Simulation summary

According to r²SCAN+rVV10, Au<sub>4</sub>GaMg<sub>4</sub>Sn<sub>3</sub> in P-43m (lattice parameters set to Mg<sub>4</sub>Au<sub>4</sub>Al<sub>3</sub>Ga values) has a density of states within about 0.4 eV of the Fermi energy of 0.299 states/eV per atom.
According to DFT (PBEsol), Ag<sub>3</sub>O<sub>4</sub>Sb in P-43n (-2% strain applied along the [110] axis) has a density of states within about 0.4 eV of the Fermi energy of 0.397 states/eV per atom, a strain energy E<sub>s</sub> of 0.445 meV/atom and a uniaxial stress (+ tensile, − compressive) of -0.529 GPa.
At the DFT-LDA level, AlHf<sub>8</sub>Pb<sub>3</sub> in P422 shows a density of states within about 0.4 eV of the Fermi energy of 0.612 states/eV per atom.
At the DFT-LDA level, Be3Mn3Se4Te2 in P3m1 (remark: not the ground state) shows a density of states within about 0.4 eV of the Fermi energy of 0.553 states/eV per atom, a spin polarization near E<sub>F</sub> of -52.57 % and a maximum local spin moment of 4.148 μB.
According to r2SCAN meta-GGA, FeMnNi<sub>8</sub>Pt<sub>2</sub> in C2/m has a density of states within about 0.4 eV of the Fermi energy of 0.761 states/eV per atom, a spin polarization near E<sub>F</sub> of -59.94 %, a highest Γ-point phonon frequency of the simulation cell of 283.3 cm^-1, a maximum local spin moment of 3.821 μB and a MnPtNi<sub>4</sub>–FePtNi<sub>4</sub> mixing energy (Cmmm endmembers as reference) of -2.798 meV/atom.
At the BEEF-vdW level, Fe<sub>2</sub>Nb<sub>9</sub>Ru in C2/m shows a density of states within about 0.4 eV of the Fermi energy of 0.848 states/eV per atom and a Nb<sub>3</sub>Ru–Nb<sub>3</sub>Fe mixing energy (P4/mmm endmembers as reference) of 4.585 meV/atom.
According to r²SCAN-L, Ag<sub>3</sub>Mg<sub>4</sub>Sc in Im-3m has a density of states within about 0.4 eV of the Fermi energy of 0.631 states/eV per atom.
According to TPSS, B19 nitinol in Pmma (remark: doubtful: it relaxed to a cell whose proportions differ from the given one's by over 8%) has a density of states within about 0.4 eV of the Fermi energy of 1.104 states/eV per atom.
At the BEEF-vdW level, MoRe<sub>2</sub>S<sub>5</sub>Te in Cm shows a density of states within about 0.4 eV of the Fermi energy of 0.461 states/eV per atom.
According to rVV10, HgPSb in P3m1 has a density of states within about 0.4 eV of the Fermi energy of 0.215 states/eV per atom and a highest Γ-point phonon frequency of the simulation cell of 316.7 cm^-1.
According to HSE12s, AlAu<sub>2</sub>BaGe in F222 has a density of states within about 0.4 eV of the Fermi energy of 0.383 states/eV per atom.
At the DFT-LDA level, HfV3C4 in Pm-3m shows a density of states within about 0.4 eV of the Fermi energy of 0.510 states/eV per atom, a Voigt–Reuss–Hill shear modulus of 218.1 GPa, an isotropic Young's modulus in the Voigt–Reuss–Hill (VRH) scheme of 529.2 GPa, a highest Γ-point phonon frequency of the simulation cell of 822.9 cm^-1, a HfC–VC mixing energy (Fm-3m endmembers as reference) of 153.4 meV/atom and a ν<sub>H</sub> of 0.214.
At the MS-PBEl level, NbNi<sub>2</sub>V in Imma shows a density of states within about 0.4 eV of the Fermi energy of 0.811 states/eV per atom and a NbNi–VNi mixing energy (P4/nmm endmembers as reference) of 35.72 meV/atom.
According to HSE06 hybrid DFT, GeSn<sub>2</sub> in P3m1 (+4.5% axial strain along [0001] at fixed cross-section) has a density of states within about 0.4 eV of the Fermi energy of 0.101 states/eV per atom, a strain energy E<sub>s</sub> of 18.70 meV/atom and a uniaxial stress (+ tensile, − compressive) of 4.156 GPa.
At the r²SCAN+rVV10 level, Al<sub>3</sub>Au<sub>5</sub>PdZr<sub>3</sub> in Imm2 shows a density of states within about 0.4 eV of the Fermi energy of 0.299 states/eV per atom.
According to HISS+SOC, ordered Cd<sub>0.5</sub>Zn<sub>0.5</sub>Sc in P4/mmm has a density of states within about 0.4 eV of the Fermi energy of 0.478 states/eV per atom.
At the DFT-LDA level, ordered Ba<sub>0.25</sub>Sr<sub>0.75</sub>NiSi in I4mm (ε<sub>biax</sub> = +2.25% in the (100) plane) shows a density of states within about 0.4 eV of the Fermi energy of 0.705 states/eV per atom.
According to MVS, AlCa<sub>2</sub>F<sub>8</sub> in C2/m (under +4.5% shear between [100] and [010]) has a density of states within about 0.4 eV of the Fermi energy of 1.076 states/eV per atom.
At the PBEsol+SOC level, Co<sub>5</sub>IrNi<sub>3</sub> in P31m shows a density of states within about 0.4 eV of the Fermi energy of 1.315 states/eV per atom, a maximum local spin moment of 1.703 μB and a largest magnitude of the atomic orbital moment μ<sub>L</sub> of 0.133 μB.
According to DFT (PBEsol), Ca3ZnV2O8 in R-3m has a density of states within about 0.4 eV of the Fermi energy of 0.409 states/eV per atom, a spin polarization near E<sub>F</sub> of 76.21 %, a highest Γ-point phonon frequency of the simulation cell of 699.8 cm^-1 and a maximum local spin moment of 0.720 μB.
At the DFT (PBEsol) level, ordered Sc<sub>3</sub>ZnAl<sub>0.5</sub>In<sub>1.5</sub> in I4mm shows a density of states within about 0.4 eV of the Fermi energy of 0.656 states/eV per atom, a Voigt–Reuss–Hill shear modulus of 42.09 GPa, an isotropic Young's modulus in the Voigt–Reuss–Hill (VRH) scheme of 107.1 GPa, a highest Γ-point phonon frequency of the simulation cell of 282.4 cm^-1, a Sc<sub>3</sub>ZnAl<sub>2</sub>–Sc<sub>3</sub>ZnIn<sub>2</sub> mixing energy (P4/mmm endmembers as reference) of 6.889 meV/atom and a ν<sub>H</sub> of 0.272.
At the DFT-LDA level, C<sub>2</sub>Pd in Pa-3 shows a density of states within about 0.4 eV of the Fermi energy of 0.318 states/eV per atom.
According to r2SCAN meta-GGA, Sc3Ru2Rh in P-3m1 has a density of states within about 0.4 eV of the Fermi energy of 0.537 states/eV per atom.
At the r²SCAN+D3(BJ) level, Ag<sub>4</sub>Cu<sub>4</sub>Ge in I4/mmm shows a density of states within about 0.4 eV of the Fermi energy of 0.268 states/eV per atom and a Cu<sub>8</sub>Ge–Ag<sub>8</sub>Ge mixing energy (I4/mmm endmembers as reference) of 124.0 meV/atom.